DFT results

| Compound | System | Functional | Remark | Specific resistance of one spin channel alone (spin up) [fΩ m²] | Specific resistance of one spin channel alone (spin down) [fΩ m²] |
|---|---|---|---|---|---|
| Co at the Σ13 (510)[001] symmetric tilt grain boundary in fcc Cu | substituting for Cu, 3.07 solute atoms per nm² | r²SCAN + Landauer transport | this method missed its lab check on pure metals' clean boundaries; the functionals differ widely on the added resistance; what a magnetic solute adds depends strongly on the functional; may not be converged | 0.227 | 0.311 |